Computed values

compound & symmetry & case & functional & remark & result \\
\hline
rutile (O2Ti) & - & H interstitial defect, charge 0, spin 1/2, about C1 symmetry, nucleus: Ti with 6 O at 1.97 to 2.12 Å, with the most spin & PBEsol on HSE06 geometries & - & net spin on the atom (in its Voronoi cell) 0.386 electrons \\
diamond cubic Si & #227 & W interstitial defect, charge +1, spin 1/2, about C3v symmetry, nucleus: Si with 4 Si at 2.35 to 2.37 Å, 5.93 Å from the atom with the most spin, mean of 3 alike & r2SCAN on HSE06 geometries & sensitive to the k-mesh & net spin on the atom (in its Voronoi cell) 0.009 electrons \\
α-quartz O2Si & #154 & substitutional Nb on the Si site, charge 0, spin 1/2, about C2 symmetry, nucleus: Nb with 4 O at 1.89 to 1.90 Å, part of the defect and with the most spin & r2SCAN on HSE06 geometries & - & net spin on the atom (in its Voronoi cell) 0.747 electrons \\
bixbyite In2O3 & Ia-3 & interstitial F next to interstitial H, charge +1, spin 1/2, about C1 symmetry, nucleus: F with 3 In at 2.14 to 2.40 Å and 1 O at 2.43 Å, part of the defect, 4.72 Å from the atom with the most spin & DFT-HSE06 & the defect's images may have set the spin's place & net spin on the atom (in its Voronoi cell) 0.021 electrons; net p spin on the atom (in its PAW sphere) 0.021 electrons \\
beta-Si3N4 & P63/m & Sb on N's site, charge +1, spin 1/2, on the N site with 3 Si at a mean 1.74 Å, about Cs symmetry, nucleus: Si with 3 N at 1.72 to 1.77 Å and 1 Sb at 2.41 Å, 2.41 Å from the atom with the most spin, mean of 2 alike & DFT-HSE06 & this charge is never the stable one & net spin on the atom (in its Voronoi cell) 0.017 electrons; net s spin on the atom (in its PAW sphere) -0.001 electrons; net p spin on the atom (in its PAW sphere) 0.001 electrons; net d spin on the atom (in its PAW sphere) 0.003 electrons \\
HfO2 & Pca21 & vacancy of O, charge +1, spin 1/2, on the O site with 3 Hf at a mean 2.10 Å, about C1 symmetry, nucleus: Hf with 6 O at 2.01 to 2.22 Å, 3.95 Å from the atom with the most spin & DD-PBE0 on HSE06 geometries & the electron may be partly the host's own & net spin on the atom (in its Voronoi cell) 0.147 electrons \\
hexagonal La2O3 & P-3m1 & N on O's site next to a vacancy of La, charge +1, spin 1/2, on the O site with 4 La at a mean 2.39 Å, about C1 symmetry, nucleus: La with 7 O at 2.35 to 2.61 Å and 1 N at 2.96 Å, 2.96 Å from the atom with the most spin & PBEsol on HSE06 geometries & - & net spin on the atom (in its Voronoi cell) 0.010 electrons \\
3C-CSi & #216 & H interstitial defect next to a missing C atom, 3C polytype, charge 0, spin 1/2, about C2v symmetry, nucleus: Si with 3 C at 1.88 to 1.97 Å, 3.18 Å from the atom with the most spin, mean of 2 alike & PBEsol on HSE06 geometries & another electronic state than HSE06's & net spin on the atom (in its Voronoi cell) 0.016 electrons \\
zinc-blende GaP & #216 & missing P atom, charge +2, spin 1/2, about C3v symmetry, nucleus: P with 4 Ga at 2.35 to 2.36 Å, 5.77 Å from the atom with the most spin, mean of 3 alike & PBEsol on HSE06 geometries & this charge is never the stable one & net spin on the atom (in its Voronoi cell) 0.008 electrons \\
zinc-blende Si0.5Ge0.5 & - & silicon–germanium divacancy, an ordered alloy, charge +1, spin 1/2, about Cs symmetry, nucleus: Si with 3 Ge at 2.42 to 2.54 Å, 3.65 Å from the atom with the most spin, mean of 2 alike & r2SCAN on HSE06 geometries & - & net spin on the atom (in its Voronoi cell) 0.015 electrons \\